{"compound": "amorphous InGaZnO4 of low density (5.24 g/cm³)", "system": "O atom (of a hydroxyl; neighbours In at 2.20 Å (which has 6 O), In at 2.22 Å (6 O), In at 2.22 Å (6 O); H at 0.982 Å; 0.98 Å from the defect) at interstitial H (charge +1; as a hydroxyl; nearest metals Zn at 2.4 Å, Zn at 2.4 Å, In at 2.7 Å, In at 2.7 Å and In at 2.7 Å)", "method": "LAK on r2SCAN geometries", "remark": "such values missed their lab check; a learned potential made the glass", "¹⁷O quadrupolar coupling constant C_Q [MHz]": -6.04, "quadrupole asymmetry parameter η": 0.36}